Crystal; Space group; lab value; Theory; Bulk elastic modulus [GPa]
AuAsTe; C2/c; -; r²SCAN+rVV10; 36
Mn3B4; Immm; -; r²SCAN; 244
CaHf3C2N2; R-3m; -; r²SCAN; 210
MgTiO2; C2/m; -; r²SCAN+U; 170
Sc4SnSb3; Pm-3m; -; r²SCAN+rVV10; 71
wurtzite AlN; P63mc; bulk modulus = 201 GPa; r²SCAN; 210
CrGeRuO6; P42nm; -; r²SCAN+U; 237
Sc4Rh3Ir; Im-3m; -; r²SCAN; 158
MgNi4As2; P42/mnm; -; r²SCAN; 150
TiGeO4; Cmmm; -; r²SCAN; 241
SiB4O8; I-42m; -; r²SCAN; 53
Mo2CuIn8; P4/mmm; -; r²SCAN; 84
Mg2InN; P63/mmc; -; r²SCAN; 66
CoFe2Te3; Pmmn; -; r²SCAN; 16
InAl2Sb3; Amm2; -; r²SCAN+rVV10; 49
Ag4Ni3O8; C2/m; -; r²SCAN+U; 130
PtSiS; Pca21; -; r²SCAN+rVV10; 162
V2O5; C2/m; V2O5 (Pmmn): bulk modulus = 50 GPa; r²SCAN+U; 45
K2MnV2O7; P-421m; -; r²SCAN+U; 39
Sr3Sn2O5S2; I4/mmm; -; r²SCAN+rVV10; 100
Ti2CuSn4; P4/mbm; -; r²SCAN; 70
Ba2Ni3N2; Cmce; -; r²SCAN; 81
MgGe2O5; Pnma; -; r²SCAN; 69
AgPSe; Cmc21; -; r²SCAN; 57